Calculations on Gd2IrAu3Ga4 (space group P-4m2) with DFT-r2SCAN yield a shear modulus of 35 GPa and a Young's modulus of 97 GPa.
With r²SCAN+rVV10, we obtain for Cs2CdZnCl6 (space group Fm-3m) a density of 4.13 g/cm³, an energy above competing phases of 18 meV/atom and a cohesive energy of 3.09 eV/atom.
Calculations on ZnMn2N2 (space group P63/mmc) with DFT-r2SCAN yield a density of 5.75 g/cm³ and a cohesive energy of 3.82 eV/atom.
With DFT-HSE06, we obtain for thallium perrhenate (space group I41/amd) a theoretical band gap of 4.31 eV.